Crystal & Space group & System & Functional & Remark & Result \\
\hline
Cu2NiO3 & #131 & - & DFT-PBE & - & N(E) within ~0.4 eV of EF 0.634 states/eV per atom; shear modulus (VRH average) 29.61 GPa; VRH Young's modulus 83.50 GPa; elastic stiffness coefficient c11 216.1 GPa; elastic stiffness coefficient c12 81.38 GPa; elastic stiffness coefficient c13 129.9 GPa \\
SbBN2 & #156 & - & DFT (LDA) & - & N(E) within ~0.4 eV of EF 0.191 states/eV per atom \\
CoNi4Si10 & #71 & (010)-plane biaxial strain: +2% & r2SCAN+rVV10 & doubtful: the average over energy may be far from the value at the Fermi level itself, and can even change the other way & N(E) within ~0.4 eV of EF 0.193 states/eV per atom \\
HfMo2N3 & #12 & (010)-plane biaxial strain: +1.6% & DFT-PBEsol & - & N(E) within ~0.4 eV of EF 0.362 states/eV per atom; strain energy 11.20 meV/atom; direction-averaged in-plane stress σip (positive for tension) 10.48 GPa \\
WSiC2 & Cm & -1.6% biaxial strain in the (001) plane & DFT-PBE & - & N(E) within ~0.4 eV of EF 0.331 states/eV per atom \\
Mo3VS7Se & P3m1 & - & DFT-r2SCAN & - & N(E) within ~0.4 eV of EF 0.109 states/eV per atom; spin polarization P close to the Fermi level -46.65 %; highest spin moment of any atom 0.963 μB \\
TaNbP2 & P-6 & - & DFT-PBE & doubtful & N(E) within ~0.4 eV of EF 0.381 states/eV per atom \\
WMoN2 & #15 & - & DFT-PBE & doubtful: the cells may differ in a second way, such as a distortion that only some of them made, so their differences needn't come from the stated change & N(E) within ~0.4 eV of EF 0.453 states/eV per atom; total energy with respect to the Cm-ordered phase 11.07 meV/atom \\
Ta2SSe3 & R3m & +3% biaxial strain in the (0001) plane, other dimensions held & DFT (LDA) & doubtful & N(E) within ~0.4 eV of EF 0.619 states/eV per atom \\
ZrCr2MoN4 & #156 & P3m1 atomic arrangement with 6% mixed pairs & DFT-PBEsol & doubtful: the run may have ended in a false, metastable or unconverged electronic or spin state & N(E) within ~0.4 eV of EF 0.593 states/eV per atom; total energy minus that of the P3m1 configuration in which 12% of pairs are unlike 7.768 meV/atom \\
Cr5P4I4 & P3m1 & - & DFT-PBEsol & - & N(E) within ~0.4 eV of EF 0.345 states/eV per atom; spin polarization P close to the Fermi level 32.59 %; highest spin moment of any atom 2.464 μB \\
Hf5Ti3N8 & #12 & - & DFT-PBEsol & - & N(E) within ~0.4 eV of EF 0.362 states/eV per atom \\
VWMo2S8 & #187 & in the TaWMo2S8 lattice & optB88-vdW & - & N(E) within ~0.4 eV of EF 0.155 states/eV per atom; spin polarization P close to the Fermi level -22.43 %; highest spin moment of any atom 0.774 μB \\
TaNbC2 & P-6 & - & DFT-PBEsol & - & N(E) within ~0.4 eV of EF 0.563 states/eV per atom \\
Ti3CN2 & #12 & C2/m-ordered & DFT-PBE & - & N(E) within ~0.4 eV of EF 0.348 states/eV per atom \\
Cd3SeTe2 & C2/m & - & DFT-r2SCAN & doubtful & N(E) within ~0.4 eV of EF 0.225 states/eV per atom \\
TaNbMoP3 & #38 & +2% axial strain in the [100] direction & DFT-r2SCAN & - & N(E) within ~0.4 eV of EF 0.354 states/eV per atom; strain energy 6.068 meV/atom; applied uniaxial stress (σ > 0 for tension) 6.310 GPa \\
WTiMo2Se8 & #25 & - & rev-vdW-DF2 & - & N(E) within ~0.4 eV of EF 0.359 states/eV per atom \\
Ti5B2Si & I4/mcm & on the lattice of V5B2Si & DFT-r2SCAN & - & N(E) within ~0.4 eV of EF 1.050 states/eV per atom \\
HfZr2TaSe8 & #12 & shear strain of +1.2% between the [001] and [010] directions & r2SCAN+D3(BJ) & doubtful & N(E) within ~0.4 eV of EF 0.250 states/eV per atom \\
NbWSe4 & #164 & - & DFT-PBEsol & - & N(E) within ~0.4 eV of EF 0.386 states/eV per atom \\
Nb2ZrGeO8 & #25 & - & DFT-PBE & - & N(E) within ~0.4 eV of EF 0.407 states/eV per atom \\
Pt4Se5Te3 & #156 & - & rev-vdW-DF2 & - & N(E) within ~0.4 eV of EF 0.345 states/eV per atom \\
Si2GeSn & #8 & -1% axial strain in the [100] direction & DFT (LDA) & - & N(E) within ~0.4 eV of EF 0.112 states/eV per atom \\
Ti5HfCN5 & #156 & - & DFT-PBEsol & - & N(E) within ~0.4 eV of EF 0.365 states/eV per atom \\
TiTaNbRu3 & #25 & pressurized to 8 GPa & DFT-PBEsol & - & N(E) within ~0.4 eV of EF 0.780 states/eV per atom \\
IrAl2 & #123 & - & DFT-PBE & - & N(E) within ~0.4 eV of EF 0.329 states/eV per atom \\
La2Ag3Au3Al4 & #38 & - & vdW-DF-C09 & - & N(E) within ~0.4 eV of EF 0.425 states/eV per atom \\
NbW2Mo3S6Se6 & #189 & - & rev-vdW-DF2 & doubtful & N(E) within ~0.4 eV of EF 0.199 states/eV per atom \\
La2Ag17 & R-3m & - & DFT-r2SCAN & - & N(E) within ~0.4 eV of EF 0.445 states/eV per atom \\
Zr3CN2 & P-3m1 & - & DFT-PBEsol & - & N(E) within ~0.4 eV of EF 0.291 states/eV per atom; total energy minus that of the C2/m configuration in which 44% of pairs are unlike 8.787 meV/atom \\
In2B4N5As & #8 & - & rVV10 & doubtful & N(E) within ~0.4 eV of EF 0.122 states/eV per atom \\